DFT results

strained Si(001)-2x1:H (+3.0% in-plane, negative for compression), reaction Ge2H6(g) + H* → GeH3* + GeH4(g) (exchange with a surface group; the molecule's Ge atom gives one of its own H atoms to the leaving group, and takes the surface's) at a surface Si atom, 2.51 nm² cell by RPBE//r²SCAN+rVV10 (remark: not checked against measurements) → transition-state energy relative to the adsorbed state 1.33 eV, ETS relative to separated reactants 1.67 eV, backward barrier from the adsorbed products 1.51 eV, max(Ej − Ei) over all states i and later states j of the reaction path, including the desorbed state 1.67 eV
amorphous SiO2 with 4.1 OH per nm², etch step (*O)3SiF + SF4(g) → (*O)2SiF2 + *OSF3 (SF4 breaking the Si-O back bond), at the Si that starts bonded to F at 1.58, O at 1.60, O at 1.61 and O at 1.63 Å, whose 1.60 Å bond breaks, 1.45 nm² cell by RPBE//r²SCAN+rVV10 (remark: r2SCAN+rVV10 missed its lab check on barriers; one patch of a glass that a learned potential made; one site of one small amorphous model; the reference surface relaxed to a lower form; the surface is metastable, as it has a lower form) → intrinsic activation barrier (referenced to the adsorbed reactants) 1.19 eV, TS energy relative to isolated reactants 1.26 eV, Ea,rev 0.08 eV, overall energy barrier (largest rise from any state to a later one) 1.45 eV